compound & symmetry & case & theory & result \\
\hline
FeSi & Pm-3m & +3% biaxial strain in the (001) plane, other dimensions held & HISS & lowest optical phonon frequency at Γ (imaginary shown as negative) 286.4 1/cm \\
L12 ZrAl$_{3}$ & Pm-3m, no. 221 & P = 3 GPa & vdW-DF3-opt1 & lowest optical phonon frequency at Γ (imaginary shown as negative) 216.4 1/cm \\
NbNi$_{2}$ & Immm, no. 71 & - & DFT (PBEsol) & lowest optical phonon frequency at Γ (imaginary shown as negative) 168.6 1/cm \\
YNbSe$_{4}$ & C2/c, no. 15 & ε$_{biax}$ = +2% in the (010) plane, all other strains zero & DFT (r2SCAN) & lowest optical phonon frequency at Γ (imaginary shown as negative) 59.31 1/cm \\
LiSi2As3 & Imm2 & on the lattice of LiSi2P3 & DFT (PBEsol) & lowest optical phonon frequency at Γ (imaginary shown as negative) -31.19 1/cm \\
Y$_{2}$InCu$_{3}$O$_{6}$ & C2/m, no. 12 & - & DFT (PBEsol) & lowest optical phonon frequency at Γ (imaginary shown as negative) 24.46 1/cm; average high-frequency dielectric constant 5.240; isotropically averaged refractive index n(λ → ∞) 2.289 \\
ordered Cd$_{0.5}$Hg$_{0.5}$S & R3m, no. 160 & - & MACE-MPA-0 (machine-learned potential) & lowest optical phonon frequency at Γ (imaginary shown as negative) 23.18 1/cm \\
Sc$_{2}$PbSnO$_{6}$ & R3, no. 146 & under biaxial strain of +2% in the (0001) plane & hybrid DFT (HSE06) & lowest optical phonon frequency at Γ (imaginary shown as negative) 74.61 1/cm \\
Ta3Li2 & I4/mmm & on the lattice of Ta3Cu2 & PET-OMat-S (machine-learned potential) & lowest optical phonon frequency at Γ (imaginary shown as negative) 79.37 1/cm \\
LuWO$_{4}$ & P2/c, no. 13 & ε$_{biax}$ = +2.4% in the (010) plane, all other strains zero & DFT (r2SCAN) & lowest optical phonon frequency at Γ (imaginary shown as negative) 68.97 1/cm \\
TaW$_{3}$ & Cmcm, no. 63 & - & MACE-MPA-0 (machine-learned potential) & lowest optical phonon frequency at Γ (imaginary shown as negative) 132.7 1/cm \\
GaAl4P5 & I-4 & - & DFT (PBEsol) & lowest optical phonon frequency at Γ (imaginary shown as negative) 131.6 1/cm; average high-frequency dielectric constant 8.730; isotropically averaged refractive index n(λ → ∞) 2.955; linear birefringence (e-ray index minus o-ray index) -0.001 \\